| compound | symmetry | method | result |
|---|---|---|---|
| YSc2Ru | Cmcm | r²SCAN | on-site magnetic moment m_Y 0.07 μ_B; on-site magnetic moment m_Sc 0.09 μ_B |
| Ga<sub>4</sub>CuMnSc<sub>2</sub> | Amm2 | r²SCAN | modulus of rigidity 57.1 GPa; modulus of elasticity in tension 143 GPa; Poisson's ratio 0.25; crystal density 6.18 g/cc; bulk modulus B 94.7 GPa; A<sub>U</sub> 0.43 |